DFT results

Within LAK on r²SCAN geometries, a Ga atom (bonded to 4 O; 2.10 Å from the defect) at an O vacancy (charge +2; the missing O was bonded to 1 In, 2 Ga and 1 Zn; nearest metals Ga at 2.1 Å, Ga at 2.3 Å, In at 2.7 Å, Ga at 3.0 Å and Zn at 3.0 Å) in amorphous InGaZnO_x (In/Ga/Zn molar ratio 2/1/1) (remark: such values missed their lab check; a learned potential made the glass; includes a lasting rearrangement of the glass) is found to have a ⁷¹Ga quadrupolar coupling constant C_Q of 16.1 MHz. Within optB88-vdW//rev-vdW-DF2, Pt(s) formation from Pt(CH2CHCH2)2(g) and 6 (CH3)2NNH2(g) with 6 CH3NCH2(g), 6 HCN(g) and 11 H2(g) as by-products (remark: this method missed its lab check, putting depositions too far uphill) is found to have a ZPE-uncorrected reaction energy (electronic energies only) of 9.04 eV, a reaction Gibbs energy at 200 °C with all gaseous species at partial pressures of 1 bar of -4.93 eV, a reaction Gibbs energy at 300 °C with all gaseous species at partial pressures of 1 bar of -7.21 eV and a reaction Gibbs energy at 400 °C with all gaseous species at partial pressures of 1 bar of -9.52 eV.